Simulation summary

compound; space group; case; method; remark; result
CaCuTeF; P4/nmm; -; PBEsol+SOC; -; mean electron effective mass 0.24 m_e
HfSeTe; C2/m; -; rev-vdW-DF2; -; volume 28 Å³/atom
F6HgRbSc; P312; +2.4% uniaxial strain along [11-20], other dimensions held; hybrid DFT (HSE06); -; calculated smallest direct gap 5.369 eV
GeSi3; P2/m; -; hybrid DFT (HSE06); -; calculated smallest direct gap 0.936 eV
Hf4N; Pm-3m; -0.75% uniaxial strain along [001]; DFT (PBEsol); -; lowest optical phonon at the zone centre (negative if imaginary) 120.2 cm⁻¹
Cd4SSe2Te; I-42m; -; PET-OMat-S (machine-learned potential); -; volume 30 Å³/atom
NO4Rb2Tl; Imm2; -; DFT (r2SCAN); -; "density 5.347 g/cm³; mean distance to the nearest neighbour 1.887 Å; lattice constant a 5.694 Å; lattice constant b 8.217 Å; lattice constant c 6.018 Å; mean distance from the N site to its 4 nearest neighbours 1.391 Å"
FeGeN2; P6_3/mmc; -; DFT-LDA; -; "density of states within about 0.2 eV of the Fermi level 0.541 states/eV per atom; spin polarisation near the Fermi level -12.66 %; largest spin moment on one atom 1.361 μB"
Mg2N2Zn; I4/mmm; +2% uniaxial strain along [100]; DFT-LDA; -; calculated smallest direct gap 0.423 eV
AlGaN4Sc2; C2/m; -; PET-OMat-S (machine-learned potential); -; "shear modulus (Hill average) 113.5 GPa; Young's modulus (Hill average) 287.1 GPa; Poisson's ratio (Hill average) 0.264; longitudinal speed of sound in a polycrystal 8.519 km/s; transverse speed of sound in a polycrystal 4.823 km/s; elastic Debye temperature 733.5 K"
I2Li4O; I4/mmm; -; r2SCAN-L; -; volume 19 Å³/atom
Mg2MoO8Sc2W; C2/m; -1.5% uniaxial strain along [010]; PET-OMat-S (machine-learned potential); "not the ground state; doubtful: it relaxed to a cell whose proportions differ from the given one's by over 8%"; "energy relative to the unstrained cell 1.723 meV/atom; uniaxial stress, positive in tension -2.803 GPa"
1T-platinum diselenide; -; -; HLE17; -; "density of states within about 0.2 eV of the Fermi level 0.174 states/eV per atom; mean Fermi velocity 3.258 10⁵ m/s"
CuTa3; P4/mmm; -; hybrid DFT (HSE06); -; volume 17 Å³/atom
AgFeI4; I-4; -; MACE-MPA-0 (machine-learned potential); "not the ground state; without LO-TO splitting"; highest zone-center phonon frequency 204 cm-1
LiNaO4Rb2Zn2; Cm; -; DFT (r2SCAN); -; "lattice constant a 12.06 Å; lattice constant b 3.438 Å; lattice constant c 8.643 Å; density 4.353 g/cm³; mean distance to the nearest neighbour 2.157 Å; β of the conventional cell 122.6 °"